Computed values

formula, symmetry, functional, result
ThGaRbBr6, P-31c, r²SCAN+rVV10, valence-band separation Ev1 − Ev2 0.00 eV
BiCa2Sb2, P4/mbm, r²SCAN+rVV10, Im ε_inter at ħω = 0.5 eV 36; Im ε_inter at ħω = 0.75 eV 30; Im ε_inter at ħω = 1 eV 33; Im ε_inter at ħω = 1.25 eV 32; Im ε_inter at ħω = 1.5 eV 21; Im ε_inter at ħω = 2 eV 18
RbTlGeSe3, C2/m, r²SCAN+rVV10, band center ε_4s − E_VBM of occupied Ge states -9.31 eV; number of electrons in occupied 4p states per Ge atom 2.3; number of electrons in occupied 4p states per Se atom 4.6; band center ε_4p − E_VBM of occupied Se states -1.82 eV
Ca2Mg3Au2Al, Cm, r2SCAN meta-GGA, stiffness coefficient c11 70.9 GPa; stiffness coefficient c12 43.8 GPa; stiffness coefficient c13 27.2 GPa; stiffness coefficient c22 69.0 GPa; stiffness coefficient c23 50.3 GPa; stiffness coefficient c33 80.1 GPa